1. ZrTi (P4/mmm): EAM (force field) energy of mixing from Zr and Ti in the Fm-3m structure -108.8 meV/atom